DFT results

AlH2Br(ads) on Al3Sc(111) with Al/Sc termination / detailed balance with unit sticking on optB88-vdW//rev-vdW-DF2 (remark: the same calculation in rev-vdW-DF2 missed its lab check on binding energies; some starts fell apart, so it may be short-lived) / log10 of the desorption rate constant in s⁻¹ at 200 °C -1.3 / log10 of the desorption rate constant in s⁻¹ at 300 °C 1.8 / log10 of the desorption rate constant in s⁻¹ at 400 °C 3.9
adlayer of atomic Ti on Si/Ti-terminated C54-TiSi2(131) (axes a < b < c), surface cell area 1.11 nm² / rev-vdW-DF2 (remark: not checked against measurements; the program warned about an electronic state) / adlayer formation energy per adsorbate at 16.3/nm², with bulk Ti as the reference state 0.08 eV
orthorhombic Hf0.5Zr0.5O2 between W(001) electrodes with 6.0 more O per nm², W atom (bonded to 1 H at 2.02 Å, 1 O at 2.05 Å and 8 W at 2.62 to 3.43 Å; bonded to the added H; in the electrode's outer plane that the polarization points towards) at H on O's site (1.1 Å outside the electrode's outer plane that the polarization points towards) in a stack / r²SCAN ΔSCF (remark: atoms' shifts narrowly missed their lab check; one small model of the interface; the stack has a lower, rebuilt form; includes a wider rearrangement of the stack) / E_B(W 4f7/2) relative to E_F, calibrated to one measured peak 31.17 eV / W 4f core-level shift relative to the mean binding energy inside the defect-free electrode 0.18 eV
the gas-phase reaction BMe2(NH2) → BMe2 + NH2 / a collision-limit estimate on CCSD(T)//PBE0-D3(BJ) (remark: not checked against measurements) / maximum possible log10 k∞ at 200 °C, k∞ in s⁻¹ -43.1 / maximum possible log10 k∞ at 300 °C, k∞ in s⁻¹ -32.2 / maximum possible log10 k∞ at 400 °C, k∞ in s⁻¹ -24.5